Computed values

DFT-r2SCAN gives a Zn atom (bonded to 4 O; 3.36 Å from the defect) at interstitial H (charge -1; as H on metal; nearest metals Zn at 1.6 Å, Zn at 1.8 Å, Ga at 3.0 Å, Zn at 3.4 Å and Zn at 3.4 Å) in amorphous phase of InGaZnO4 (3 K/ps quench) (remark: not checked against measurements; a learned potential made the glass; usually not the lowest form at this charge; includes a lasting rearrangement of the glass; without the cell's charged background, about 0.2 eV higher per unit of positive charge; with the core hole its sign may differ) a ΔEB(Zn 1s, initial state) with respect to the pristine-film Zn average of 0.14 eV and a change in the atom's initial-state Zn 1s binding energy on introducing the defect of 0.00 eV.